First-principles data

polar orthorhombic Hf0.5Zr0.5O2 (space group 29) with a cation-site Si fraction of 6.25%, (001) thin film, in-plane biaxial strain -3%, one Hf15Zr15Si2O64 quasirandom supercell, homogeneous ferroelectric switching along the polar/spacer layer-exchange path
functional: r2SCAN+rVV10
volume per cation at the transition state: 31.97 Å³
calculated electronic band gap (at the transition state): 4.51 eV